Simulation summary

Task: estimate the DFT (LDA) result for Cd₂OTe in I4̄2d (+3% (001) biaxial strain).
Answer: density of states within about 0.2 eV of the Fermi energy 0.174 states/eV per atom

Q: What does DFT-HSE06 give for Ca2MgZn3 in R-3m?
A: The density of states within about 0.2 eV of the Fermi energy is 0.482 states/eV per atom.

Task: estimate the DFT (LDA) result for Al₃Co₅ in Im3̄m.
Answer: density of states within about 0.2 eV of the Fermi energy 1.222 states/eV per atom, spin polarization around the Fermi energy -55.37 % and maximum local spin moment 1.057 μB

Q: What does r²SCAN-L give for Cd2WMoN4 in P-6m2?
A: The density of states within about 0.2 eV of the Fermi energy is 0.112 states/eV per atom.

Task: estimate the rev-vdW-DF2 result for ScRhZnAu in Pmmm.
Answer: density of states within about 0.2 eV of the Fermi energy 0.503 states/eV per atom and mean magnitude of the group velocity on the Fermi surface 4.706 10⁵ m/s

Task: estimate the DFT-PBEsol result for Ti₂NbHfN₂ in Pm (constrained to the HfZrTi₂N₂ lattice).
Answer: density of states within about 0.2 eV of the Fermi energy 0.479 states/eV per atom, directionally averaged bare plasma frequency 3.370 eV and (ρλ)_avg over directions 16.42 10⁻¹⁶ Ω m²

Task: estimate the OFR2 result for Mo₃TaTi₂ in Cmmm (under uniaxial strain of -1% in the [100] direction).
Answer: density of states within about 0.2 eV of the Fermi energy 1.504 states/eV per atom, E(ε) − E(0) 0.466 meV/atom and σ (uniaxial, tension positive) -0.822 GPa

Task: estimate the DFT-PBEsol result for PtCuPd₄Fe₂ in Cmmm.
Answer: density of states within about 0.2 eV of the Fermi energy 0.685 states/eV per atom, spin polarization around the Fermi energy -35.74 % and maximum local spin moment 3.238 μB

Task: estimate the DFT-PBEsol result for ScY₂AgC in P4/mmm.
Answer: density of states within about 0.2 eV of the Fermi energy 1.053 states/eV per atom, G_VRH 47.95 GPa, polycrystalline Young's modulus (Hill) 121.4 GPa, single-crystal elastic constant C11 148.4 GPa, single-crystal elastic constant C12 60.19 GPa and single-crystal elastic constant C13 42.89 GPa

Q: What does DFT (LDA) give for 1T-TaTe2 in P-3m1?
A: The density of states within about 0.2 eV of the Fermi energy is 0.583 states/eV per atom and the mean magnitude of the group velocity on the Fermi surface is 5.361 10⁵ m/s.

Task: estimate the vdW-DF result for Ir5Ni in P4/mmm (+2% biaxial strain in the (110) plane).
Answer: density of states within about 0.2 eV of the Fermi energy 1.272 states/eV per atom, E(ε) − E(0) 15.55 meV/atom and mean biaxial stress (tension positive) 8.285 GPa

Q: What does optB88-vdW give for CuZnTiHf in P4mm?
A: The density of states within about 0.2 eV of the Fermi energy is 0.434 states/eV per atom and the mean magnitude of the group velocity on the Fermi surface is 4.252 10⁵ m/s.